compound, case, functional, remark, shift in B 1s core ionisation energy relative to boron attached to 3 Cl in BCl3 gas [eV], "B 1s XPS shift due to initial-state effects, relative to B with 3 bonded Cl neighbors in BCl3 vapor [eV]", "B 1s BE shift due to final-state effects, referenced to B with 3 bonded Cl neighbors in BCl3 vapor [eV]"
"Si(111), with one F on each top Si atom", "B atom (in BCl2; bonded to 2 Cl, and to F of the surface) of reacted BCl3 (split into BCl2F (with F from the slab, with no bond to the surface) and Cl (on Si)), coverage 0.87 per nm²", r²SCAN ΔSCF on r²SCAN+rVV10 geometries, not checked against measurements; an idealized termination; other products may be lower, -0.08, 0.28, -0.36